{"compound": "diffusion of Y along the fcc Rh Σ5 (210)[001] symmetric tilt GB", "method": "PBEsol", "remark": "the same calculation in r2SCAN missed its lab check", "activation energy for migration of the Y–vacancy pair on Rh sites along [001] [eV]": 2.91, "Em(Y_i) along [1-20], interstitial or interstitialcy [eV]": 2.85}